First-principles data

Formula, Space group, Case, Theory, Lattice thermal conductivity κL of an individual 100 nm crystallite along the a axis [W/(m·K)], Lattice thermal conductivity along the b axis within a single 100 nm grain [W/(m·K)], Lattice contribution to the thermal conductivity along c within one grain of size 100 nm [W/(m·K)]
orthorhombic Ba2InSe5Y, "Cmc21, orthorhombic", absolute temperature 600 K, r²SCAN+rVV10, 1.3, 0.49, 0.60